Simulation summary

Q: What does r2SCAN+rVV10 give for MgNi4Zn3 in P4/mmm?
A: The mean density of states in a window of roughly ±0.2 eV centred on E_F is 0.269 states/eV per atom.

Task: estimate the v2-sregTM result for Ba4RhP in C2/m (+1.6% biaxial strain in the (001) plane).
Answer: mean density of states in a window of roughly ±0.2 eV centred on E_F 0.702 states/eV per atom

Q: What does HISS give for Hf₃Pt in Pm3̄n?
A: The mean density of states in a window of roughly ±0.2 eV centred on E_F is 0.851 states/eV per atom.

Q: What does v2-sregTM give for 1T-molybdenum disulfide (at 1 gigapascals)?
A: The mean density of states in a window of roughly ±0.2 eV centred on E_F is 0.418 states/eV per atom and the mean carrier speed at the Fermi energy is 3.912 10⁵ m/s.

Q: What does r2SCAN+rVV10 give for WPtCu in I4mm?
A: The mean density of states in a window of roughly ±0.2 eV centred on E_F is 0.436 states/eV per atom and the mean carrier speed at the Fermi energy is 4.959 10⁵ m/s.

Task: estimate the DFT-PBEsol result for Ta₄Pd in Fmmm.
Answer: mean density of states in a window of roughly ±0.2 eV centred on E_F 1.054 states/eV per atom

Task: estimate the DFT-r2SCAN result for NpAsTe in P4/nmm (+3% uniaxial strain along [001], other dimensions held).
Answer: mean density of states in a window of roughly ±0.2 eV centred on E_F 1.398 states/eV per atom, spin polarization P close to the Fermi level 89.69 % and maximum spin magnetic moment on a single atom 3.637 Bohr magnetons

Task: estimate the DFT (LDA) result for a sheet of CuCl2 (+1.2% uniaxial strain in its plane, at right angles to a shortest lattice vector).
Answer: mean density of states in a window of roughly ±0.2 eV centred on E_F 1.029 states/eV per atom and maximum spin magnetic moment on a single atom 0.000 Bohr magnetons